- NH₂/NH-terminated amorphous Si₃N₄ after structural rearrangement, one impact of a neutral 50 eV Ar atom, incidence angle 55° to the normal, impact parameters 1.34 Å (H, 2.4 Å below the top) and 1.36 Å (N, 3.0 Å below the top), 0 K: r2SCAN molecular dynamics (remark: not checked against measurements; one trajectory, not a mean; a learned potential made the glass) number of the slab's bonds left broken between the atoms that remain, after relaxing 1, number of bonds formed in the slab between the remaining atoms after relaxation 1
- H-passivated Si(100) (2×1), one H per dimer atom, after 6.8 per nm² of H-to-F exchange, one impact of a neutral 25 eV Ar atom, 0° incidence (along the normal), aimed 0.1 Å from the top Si atom, passing an F 1.5 Å above the top at 0.59 Å and an Si at the top at 0.10 Å, slab temperature 0 K: r2SCAN molecular dynamics (remark: not checked against measurements; one trajectory, not a mean) number of the slab's bonds left broken between the atoms that remain, after relaxing 2, number of bonds formed in the slab between the remaining atoms after relaxation 2
- bare (0001) surface of α-quartz SiO₂, closed by siloxane bridges, one impact of a neutral 50 eV Ar atom, incident along the normal, aimed at a point 0.1 Å from the highest Si atom, on a line that passes 1.57 Å from O at the top and 1.51 Å from O 0.1 Å below the top, slab at 0 K: r2SCAN molecular dynamics (remark: not checked against measurements; one trajectory, not a mean) number of the slab's bonds left broken between the atoms that remain, after relaxing 1, number of bonds formed in the slab between the remaining atoms after relaxation 2
- freestanding graphene, one impact of a neutral 15 eV Ar atom, incident along the normal, aimed at a point 0.1 Å from the highest C atom, on a line that passes 0.10 Å from C at the top and 1.36 Å from C at the top, slab at 0 K: r2SCAN molecular dynamics (remark: not checked against measurements; one trajectory, not a mean) substrate broken-bond count (final state) 0.00